Simulation summary

[PBEsol+DMFT at 600 K] NaFeIO6 (No. 5), double counting: following, kelvin: 600: magnetic-ion share of the DOS at whichever edge of that gap has the smaller share = 40 %
[DFT-HSE06] Cs2PbTa2O7 (No. 44): computed direct gap E_g^dir = 4.78 eV
[DFT-r2SCAN] Sc3NiAl3B2 (P-62m): ρ_calc = 3.86 g/cm^3, formation energy with respect to competing phases = 71 meV atom⁻¹, cohesion energy = 5.07 eV/atom, DOS at the Fermi level = 0.17 per eV per atom
[DFT-r2SCAN] SmCu2O4 (C2/c): largest altermagnetic splitting between spin-up and spin-down bands = 0.16 eV, average altermagnetic spin splitting = 0.033 eV, energy of the lowest non-altermagnetic order relative to the lowest altermagnetic order = 1.8 meV per magnetic atom
[HSEsol] thallium gallium diselenide (No. 119): computed direct gap E_g^dir = 1.70 eV, ρ_calc = 7.08 g/cm^3, formation energy with respect to competing phases = 49 meV atom⁻¹; vs measured: TlGaSe2 (C2/c): density 6.34 g/cm³ (single crystal, 293 K)
[r2SCANh] chalcopyrite Ga2AsP: E_form = -0.5 eV/atom
[r2SCAN+rVV10] AuScP2Se6 (No. 163): magnetization M = 0.0 μB/atom
[DFT-r2SCAN] La2O(CN2)2 (No. 15): ρ_calc = 4.94 g/cm^3, formation energy with respect to competing phases = 53 meV atom⁻¹, cohesion energy = 6.43 eV/atom
[DFT-PBE] Lu4B2O9 (P1): computed direct gap E_g^dir = 4.45 eV
[DFT-PBE] Gd4CO4 (R-3m): mean atomic volume = 15 Å^3/atom
[DFT-r2SCAN] HfNi4Ir (No. 216): compression modulus = 235 GPa
[AFQMC on cohesion (with the RPA's size correction)] NaAgF4 (No. 12): AFQMC cohesive energy = 2.94 eV/atom, ratio of the correlation contribution to the total cohesive energy = 48 %